r2SCAN run on BeSnAsP in Cc, at 600 K finished: phonon thermal conductivity along the a axis = 12 W/(m·K), lattice thermal conductivity along the b axis = 12 W/(m·K), lattice thermal conductivity κ_l in the c direction = 12 W/(m·K)
r2SCAN run on Li₃AlB₂O₆ in P1̄, triclinic, absolute temperature 600 K finished: lattice component of thermal conductivity (κ_l) = 3.0 W/(m·K), isotopically pure lattice thermal conductivity = 3.0 W/(m·K), lattice thermal conductivity κ_L for 100 nm grains = 2.7 W/(m·K), phonon thermal diffusivity = 0.82 mm²/s, constant-volume volumetric heat capacity ρc_v = 3.67 MJ/(m³ K), anharmonic linewidth/frequency (heat-capacity-weighted, %) = 6.3